First-principles data

adsorbed W2 cluster on the basal plane of monolayer 1T-PtSe2, adsorbed without reacting with the surface; DFT (PBEsol) (remark: the same calculation in r2SCAN+rVV10 missed its lab check; rests on an intact structure that is metastable against reacting with the surface; the flat form isn't level); energy of the heaped or upright form less the flat-lying form 0.45 eV
cluster of 6 Ir atoms on the clean β-Mo2N(001) surface, adsorbed without reacting with the surface; DFT (PBEsol) (remark: the same calculation in r2SCAN+rVV10 missed its lab check; rests on an intact structure that is metastable against reacting with the surface; the flat form isn't level); energy of the heaped or upright form less the flat-lying form 0.36 eV
copper cluster (n = 4) on a bare AlN(10-10) substrate, adsorbed without reacting with the surface; HSE06+D3(BJ)//r²SCAN+rVV10 (remark: the same calculation in r2SCAN+rVV10 missed its lab check; the flat form isn't level); energy of the heaped or upright form less the flat-lying form 0.80 eV
Cu_3 supported on α-cristobalite SiO2(101) at a surface NH2 coverage of 4.9 nm⁻², adsorbed without reacting with the surface; rev-vdW-DF2 (remark: the same calculation in r2SCAN+rVV10 missed its lab check; may include a change of the surface itself; the surface is metastable, as it has a lower form; the flat form isn't level); energy of the heaped or upright form less the flat-lying form -0.08 eV
adsorbed Ir 6-mer on clean rutile-type TiO2(110), adsorbed without reacting with the surface; r²SCAN+rVV10 (remark: this method missed its lab check; the program warned about an electronic state; depends on the slab's thickness); energy of the heaped or upright form less the flat-lying form -0.66 eV
cluster of 5 Ni atoms on the clean Ta termination of θ-TaN(0001), adsorbed without reacting with the surface; r²SCAN+rVV10 (remark: this method missed its lab check; the slab's magnetism may be an artefact); energy of the heaped or upright form less the flat-lying form 1.90 eV
4-atom Bi cluster on Si(100)-(2×1):H with one H on each dimer atom, adsorbed without reacting with the surface; r²SCAN+rVV10 (remark: this method missed its lab check; the flat form isn't level); energy of the heaped or upright form less the flat-lying form -1.61 eV
Co_6 cluster on monolayer WSe2, adsorbed without reacting with the surface; HSE06+D3(BJ)//r²SCAN+rVV10 (remark: the same calculation in r2SCAN+rVV10 missed its lab check; rests on an intact structure that is metastable against reacting with the surface; the program warned about an electronic state); energy of the heaped or upright form less the flat-lying form 0.81 eV
a 2-atom W cluster on monolayer MoTe2, unreacted with the surface; DFT (PBEsol) (remark: the same calculation in r2SCAN+rVV10 missed its lab check; rests on an intact structure that is metastable against reacting with the surface); energy of the heaped or upright form less the flat-lying form 0.21 eV
3-atom W cluster on TiN(111) terminated by a complete F layer at the positions of the next N layer, adsorbed without reacting with the surface; r²SCAN+rVV10 (remark: this method missed its lab check; rests on an intact structure that is metastable against reacting with the surface; an idealized termination); energy of the heaped or upright form less the flat-lying form 0.13 eV
Cu(100)-supported Ru6 cluster, adsorbed without reacting with the surface; RPBE (remark: the same calculation in r2SCAN+rVV10 missed its lab check); energy of the heaped or upright form less the flat-lying form 0.28 eV
cluster of 3 Co atoms on Ru(0001) precovered with 0.25 ML of O at hcp sites in a (2×2) pattern, adsorbed without reacting with the surface; r²SCAN+rVV10 (remark: this method missed its lab check; the program warned about an electronic state; the slab's magnetism may be an artefact); energy of the heaped or upright form less the flat-lying form 1.80 eV
a 2-atom Rh cluster on Rh(111), unreacted with the surface; DFT (PBEsol) (remark: the same calculation in r2SCAN+rVV10 missed its lab check); energy of the heaped or upright form less the flat-lying form 2.69 eV
4-atom Sb cluster on the unpassivated (001) surface of β-Mo2N-type tetragonal W2N, adsorbed without reacting with the surface; r²SCAN+rVV10 (remark: this method missed its lab check; the slab's magnetism may be an artefact; the surface is metastable, as it has a lower form); energy of the heaped or upright form less the flat-lying form 3.44 eV
copper cluster (n = 3) on a bare RuAl(110) substrate, adsorbed without reacting with the surface; r²SCAN+rVV10 (remark: this method missed its lab check; the program warned about an electronic state; the slab's magnetism may be an artefact); energy of the heaped or upright form less the flat-lying form 1.38 eV
copper cluster (n = 4) on a bare TaC(100) substrate, adsorbed without reacting with the surface; RPBE (remark: the same calculation in r2SCAN+rVV10 missed its lab check); energy of the heaped or upright form less the flat-lying form 0.34 eV